We ran DFT (LDA) on ScGa2AlS6 (R3) and found that its formation energy is -1.11 eV atom⁻¹.